crystal & space group & case & method & remark & result \\
\hline
pre-reactive complex in the gas-phase reaction of MoOCl$_{4}$ with SiH$_{3}$OH to give MoO(OSiH$_{3}$)Cl$_{3}$ and HCl & - & singlet; second reactant: a molecular model of a lone silanol, in its smallest model; surface modeled: silica & r2SCAN-D4//ωB97X-D3(BJ) & not checked against measurements & 298 K enthalpy referenced to the isolated reactants -51.3 kJ/mol \\
clean (110) surface of tungsten & - & reaction LaCp3 → C15H14La* + H* (by C-H scission; LaCp3 = tris(cyclopentadienyl)lanthanum), 1.13 nm² cell, gas at 10 Pa & transition-state theory on rev-vdW-DF2//r2SCAN+rVV10 & this method missed its lab check on sticking probabilities; crowded by its periodic images; the adsorbed molecule has a nearly broken bond & Arrhenius E$_{a}$ of the reaction from the adsorbed state at 250 °C 0.06 eV; log10 of the forward rate constant from the adsorbed state (s⁻¹) at 250 °C 12.4 \\
gas-phase dissociation Ru(CO)4(NCMe) → Ru(CO)4 + MeCN & - & NCMe: acetonitrile & B2GP-PLYP-D3(BJ)//ωB97X-D3(BJ) & not checked against measurements & D_0 0.93 eV \\
the aqueous cleavage of the Si-N bond of Si(NHSiH3)2(OH)-NHSiH3 (a cluster model of silicon nitride) by water (helped by HF) & - & 3 further explicit waters, etchant at 1 mol/L, associative path & ωB97M-V/C-PCM//B3LYP-D4 & this method missed its lab check & ΔG(separated reactants → reactant complex) at 25 °C 26.7 kJ/mol; ΔG‡(TS1) vs. separated reactants (Si–O formation, 25 °C) 66.3 kJ/mol; free energy of the adduct intermediate relative to the isolated reactants at 25 °C 56.9 kJ/mol; relative Gibbs energy of the post-reaction complex (25 °C, separated reactants as zero) -16.7 kJ/mol \\
pristine ruthenium (0001) substrate & - & Al atom (in CH3AlCl; bonded to C and Cl, and to 3 Ru of the surface) of reacted AlMeCl2 (split into CH3AlCl (on Ru) and Cl (on Ru)), coverage 0.99 per nm² & r2SCAN on r2SCAN+rVV10 geometries & other products may be lower & Bader charge on Al in the ground state 2.00 e; final-state partial charge on Al from Bader analysis, including the charge of the core hole 1.19 e; gain in QTAIM electron population of the adsorbate due to the core hole (exaggerates the charge transfer) 1.58 \\
GaP & - & W$_{Ga}$, in its lowest form at each charge & DD-r2SCAN & not checked against measurements & V$_{rel}$ (q = +1, E$_{F}$ = VBM) 4.8 Å^3; relaxation volume in charge state +1 with the Fermi level at the conduction band minimum 1.9 Å^3; formation energy shift per percent of tensile biaxial (001) strain, q = +1, at E$_{F}$ = E$_{V}$ -31 meV/%; first derivative of the defect formation energy with respect to tensile strain, [110] uniaxial stress, q = +1, Fermi level pinned at the top of the valence band -15 meV/% \\
polar o-HfO$_{2}$ co-doped on the cation sublattice with Y (12.5%) and Ta (12.5%) & - & stress-free, one quasi-random Hf24Y4Ta4O64 cell & DFT (PBEsol) & - & mean static dielectric constant at fixed strain 23.8; static dielectric constant for E ∥ a (long axis), clamped cell 21.2; b-axis static k value at fixed strain 26.5; ε$_{cc}$(0) at fixed strain, c being the polar axis 23.8 \\
rhombohedral GeTe & - & Si$_{i}$ & r2SCAN+rVV10 with HSE06 band edges & a lower state may be missing; spin-orbit coupling matters here, and is left out; a charge may not be stable; the guest may have taken a host atom's site; this method missed its lab check & trap level E$_{t}$ − E$_{v}$ (+/2+) 0.24 eV; trap depth E$_{c}$ − E$_{t}$ (+/2+) 0.48 eV \\
In dangling bond (back-bonded to two P and one O) near the Al$_{2}$O$_{3}$/In-terminated InP(001) interface & - & 0.5 Å into the InP from interface 1, the upper cation-terminated (001) face of InP against Al2O3, total charge 0, reaction: In• + H2 → In-H + H & r2SCAN meta-GGA & one path at one site in one model; the released atom ends up bonded, not free; only H's modes are counted; not checked against measurements & zero-point energy correction to the forward activation energy, with hydrogen -0.071 eV; forward-barrier shift from zero-point motion with deuterium -0.050 eV; zero-point energy correction to the reverse barrier for hydrogen -0.120 eV; ZPVE correction to the reverse reaction barrier with D -0.085 eV; ΔZPE of reaction for H 0.049 eV; zero-point energy correction to the reaction energy, with deuterium 0.035 eV \\
Sr + W system (two neutral atoms in free space) & - & lowest electronic state found, spin-unrestricted & scalar-relativistic r2SCAN & - & difference between the numbers of majority- and minority-spin electrons at 0.35 Å 4; difference between the numbers of majority- and minority-spin electrons at 0.4 Å 0.00; difference between the numbers of majority- and minority-spin electrons at 0.45 Å 0.00; difference between the numbers of majority- and minority-spin electrons at 0.5 Å 0.00; difference between the numbers of majority- and minority-spin electrons at 0.6 Å 0.00; difference between the numbers of majority- and minority-spin electrons at 0.7 Å 0.00 \\
free-standing ZrO$_{2}$ slab (parent phase: tetragonal P42/nmc, orientation: (001), cation layers: 4) & - & indexed on a 3.6 × 3.6 × 5.2 Å cell, in-plane lattice relaxed, with areas as cut, bare & one-shot HSE06 on r2SCAN+rVV10 orbitals and geometries & not checked against measurements & relative energy of the parent bulk polymorph, referenced to bulk monoclinic P21/c 96.6 meV per cation \\
Au(111) with 3.4 Cl/nm² on the terrace & - & etch step *AuCl + *Cl → AuCl2(g) (the Au is an adatom, and takes Cl from the terrace), 1.16 nm² cell & transition-state theory on RPBE//r2SCAN+rVV10 & not checked against measurements; the products lie above the transition state; the saddle may be that of another motion & base-10 logarithm of the rate constant over the barrier, in s⁻¹, at 25 °C 11.2; base-10 logarithm of the rate constant over the barrier, in s⁻¹, at 250 °C 11.7; base-10 logarithm of the rate constant over the barrier, in s⁻¹, at 600 °C 12.0 \\
cleavage of hydrogen from surface-bound CH$_{3}$NH$_{2}$, with CH$_{3}$NH and H both staying adsorbed, on NbSi$_{2}$(10$\bar{1}$2) terminated by silicon & - & - & RPBE//rev-vdW-DF2 & the surface itself rearranges & forward activation barrier from the adsorbed reactant 0.99 eV \\
gas-phase dissociative ionization e⁻ + GeMe(NH2) → GeMe + NH2⁺ + 2 e⁻ & - & - & CCSD(T)//ωB97X-D3(BJ) & not checked against measurements & reaction threshold energy from thermochemistry at 0 K 14.93 eV \\
oxygen-vacancy–nitrogen complex near the amorphous SiO$_{2}$/amorphous InGaZnO$_{4}$ interface (model no. 2) & - & 0.5 Å into the amorphous InGaZnO4 from interface 2 & HSE06 hybrid DFT & one site in one model; a metastable level; this method missed its lab check & thermodynamic charge-state transition energy (+1/0) measured from the valence band top of amorphous InGaZnO$_{4}$ 1.61 eV; thermodynamic charge-state transition energy (0/-1) measured from the valence band top of amorphous InGaZnO$_{4}$ 1.43 eV \\
gas-phase reaction GeI4 + H2O → GeI3(OH) + HI & - & - & transition-state theory on ωB97M(2)//PBE0-D3(BJ) & not checked against measurements; the barrier from the reactants' complex may be much higher & log10 of the pseudo-first-order rate constant in s⁻¹ at 100 Pa of co-reactant and 200 °C -8.7; log10 of the pseudo-first-order rate constant in s⁻¹ at 100 Pa of co-reactant and 300 °C -6.6; log10 of the pseudo-first-order rate constant in s⁻¹ at 100 Pa of co-reactant and 400 °C -5.2 \\
amorphous In-Ga-Zn oxide (In:Ga:Zn = 3:1:1) & - & Ga atom (bonded to 4 O; 3.86 Å from the defect) at an O vacancy (charge +2; the missing O was bonded to 2 In and 1 Ga; nearest metals Ga at 1.9 Å, In at 2.2 Å, In at 2.2 Å, In at 3.4 Å and In at 3.8 Å) & HSE06 on r2SCAN geometries & such values missed their lab check; a learned potential made the glass; includes a lasting rearrangement of the glass & quadrupole interaction constant C_Q of the ⁷¹Ga nucleus 19.7 MHz \\
aqueous conversion of [ZrF3(OH)2(H2O)]⁻ (octahedral, singlet) to [ZrF3(OH)2(H2O)2]⁻ (pentagonal bipyramidal, singlet) & - & balanced by liquid water & ωB97M-V/SMD//B3LYP-D4 with 12 explicit outer waters and a learned potential's vibrations & not checked against measurements; unsure by about 10 kJ/mol & standard Gibbs energy difference (products − reactants) at 25 °C 19.0 kJ/mol \\
monoclinic HfO$_{2}$ & - & (H$_{i}$ + F$_{i}$) complex, net spin 1 μB at charge +1 and 0 μB at charge 0 & r2SCAN meta-GGA & the host also self-traps holes; from an extrapolated curve; such barriers missed their lab check, and real ones can be far lower & classical barrier for hole capture at charge state 0 (configuration-coordinate diagram) 0.16 eV; Marcus hole-capture barrier, q = 0 0.19 eV \\
bimolecular gas-phase addition step BH$_{3}$ + WOCl$_{4}$ → WH(BH$_{2}$O)Cl$_{4}$ & - & - & r2SCAN-D4//ωB97X-D3(BJ) & not checked against measurements; a species has a lower, rearranged form & enthalpy change of the reaction at 298 K -31.0 kJ/mol \\
clean Si(001)-2×1, with one Ga atom just under the site & - & reaction AsH3(g) → AsH2* + H* (dissociative adsorption) at the two atoms of one dimer (bare Si and bare Si), 2.36 nm² cell & RPBE//r2SCAN+rVV10 & not checked against measurements; the adsorbed state is at another site & adsorption energy of the reactant before it reacts (negative values mean binding) -0.41 eV \\
Ni2VGa & Fm-3m & r2SCAN structure & r2SCAN + spin-orbit coupling & the lattice has imaginary phonons at 295 K in one or more functionals & ρ₀ × λ, isotropic constant electron mean free path 11.2 ×10⁻¹⁶ Ω m² \\
amorphous In-Zn oxide (In:Zn = 5:1) & - & O atom (bonded to 3 In; 2.86 Å from the defect) at an O vacancy holding two H (charge 0; as two H on metals; the missing O was bonded to 3 In; nearest metals In at 2.0 Å, In at 2.1 Å, In at 2.3 Å, In at 2.8 Å and In at 3.3 Å) & r2SCAN meta-GGA & such values missed their lab check; a learned potential made the glass & NQCC C_Q for ¹⁷O 5.65 MHz; electric field gradient asymmetry parameter 0.18 \\
short-circuited SrMoO$_{3}$/PbTiO$_{3}$/SrMoO$_{3}$ (001) capacitor with a tetragonal P4mm film and SrO-terminated electrodes & - & 17 cation planes thick, ending in TiO2, cubic perovskite SrMoO3 strained to fit the film, abrupt single-domain model, planes counted from the interface that the polarization points away from & r2SCAN+rVV10 & not checked against measurements & out-of-plane polar offset Δz(cation–anion) at cation plane 7 0.25 Å; out-of-plane polar offset Δz(cation–anion) at cation plane 8 0.31 Å; out-of-plane polar offset Δz(cation–anion) at cation plane 9 0.25 Å; out-of-plane polar offset Δz(cation–anion) at cation plane 10 0.31 Å; out-of-plane polar offset Δz(cation–anion) at cation plane 11 0.24 Å; out-of-plane polar offset Δz(cation–anion) at cation plane 12 0.30 Å \\
surface reaction N(CH$_{3}$)$_{2}$(a) → CH$_{3}$NCH$_{2}$(a) + H(a) on the Si termination of HfSi(210) (unit cell axes b < c < a) & - & - & harmonic transition-state theory on RPBE//rev-vdW-DF2 & - & log₁₀ of the forward rate constant k$_{f}$ (s⁻¹) at 200 °C 0.9; log₁₀ of the forward rate constant k$_{f}$ (s⁻¹) at 300 °C 2.8; log₁₀ of the forward rate constant k$_{f}$ (s⁻¹) at 400 °C 4.2; log10 of the reverse rate constant in s⁻¹ at 300 °C, per site at unit coverages 9.1 \\
α-PbO2-type TiO2 with 1 Zn for Ti and 1 W for Ti in 8 formula units & - & lowest arrangement found, stress-free & DFT-LDA & the same calculation in r2SCAN+rVV10 missed its lab check; these methods wrongly put other TiO2 phases below rutile; the α-PbO2-type cell's phonons weren't tested & E − E$_{rutile}$ -30.4 meV per formula unit \\
gaseous Cr(CO)2 & - & name: dicarbonylchromium & B2GP-PLYP-D3(BJ)//ωB97X-D3(BJ) & - & vertical ionization energy 5.51 eV \\
the gas-phase reaction BiH2(OEt) → BiH3 + MeCHO & - & - & ωB97M(2)//PBE0-D3(BJ) & not checked against measurements & reaction enthalpy ΔH$_{r}$ at T = 298 K 59.5 kJ/mol \\
P42/nmc tetragonal HfO$_{2}$, Fe on 18.8% of cation sites, compensating O vacancies on 4.69% of O sites & - & stress-free, one quasi-random Hf26Fe6O61 cell & r2SCAN meta-GGA & the same calculation in r2SCAN+rVV10 missed its lab check; the tetragonal cell is distorted, and is tetragonal only on average & mean static dielectric constant at fixed strain 39.9; lowest principal low-frequency permittivity at constant strain, electronic plus ionic 22.6; intermediate principal value of the clamped static dielectric tensor 31.9; greatest principal value of the static relative permittivity tensor at zero strain change 65.2 \\
ZnInGaO4 & R3m & Ca on In's site, ordered model, charge -1, no free-carrier scattering, 1e20 defects/cm³, averaged over directions & r2SCAN + T-matrix and Boltzmann transport & this method missed its lab check on dopants that give free carriers; the real, disordered material conducts heat much less well & phonon thermal conductivity at 300 K with the defect's mass mismatch but unchanged force constants 23.4 W/mK \\
h-BN & - & (H$_{i}$ + Va$_{B}$) complex, at the measured lattice, charge -1, C2v symmetry, local vibrational mode: the only one, mainly a stretch of N-H & r2SCAN meta-GGA & - & fraction of the mode's kinetic energy localized on the defect's H atom 0.93; fraction of the mode's kinetic energy on one N atom 1.02 Å from the defect H atom 0.07; angle between the c axis and the displacement of the defect H atom 90 deg \\
Si-doped tetragonal HfO$_{2}$ (P42/nmc) with 3.12% of the cation sites substituted & - & stress-free, one quasi-random Hf31SiO64 cell & HSE06 hybrid DFT & the same calculation in r2SCAN+rVV10 missed its lab check; the tetragonal cell is distorted, and is tetragonal only on average; the cell is held, and may deform if free; functionals disagree widely & mean static dielectric constant at fixed strain 26.1; lowest principal low-frequency permittivity at constant strain, electronic plus ionic 17.8; intermediate principal value of the clamped static dielectric tensor 27.9; greatest principal value of the static relative permittivity tensor at zero strain change 32.5 \\